Computed values

structurally amorphous Ru₃₆Al₂₄N₄₀, structure obtained by quenching the liquid by PBEsol (remark: some light atoms bonded to each other; its elements have begun to separate, so it may depend on the cell's size; a learned potential made the glass) -> shortest d(Al–Al) 2.53 Å, separation of the closest Al–Ru pair 2.34 Å, separation of the closest Al–N pair 1.77 Å, shortest d(Ru–Ru) 2.25 Å, separation of the closest Ru–N pair 1.83 Å, shortest d(N–N) 1.35 Å